Simulation summary

A neutral ruthenium-on-aluminum antisite defect (RuAl) (next to 10 Al and 1 Ru) in Al$_{12}$NiRu [Amm2] (42 atoms per supercell) was studied in DFT (LDA), where its DOS within ~0.4 eV of E$_{F}$ equals 0.377 states/eV per atom.
Within DFT-r2SCAN, a neutral vacant carbon site (VC) in SnAuZr$_{4}$C$_{2}$ [P-6m2] (32 atoms per supercell) is found to have a DOS within ~0.4 eV of E$_{F}$ of 0.526 states/eV per atom.
Al$_{4}$Zn$_{4}$Mg$_{5}$ [P-1] was studied in DFT (LDA), where its DOS within ~0.4 eV of E$_{F}$ equals 0.397 states/eV per atom.
Y substituting for Ba in Ba6IrPt2 [R-3] (1 in 24) was studied in DFT-r2SCAN, where its DOS within ~0.4 eV of E$_{F}$ equals 0.638 states/eV per atom.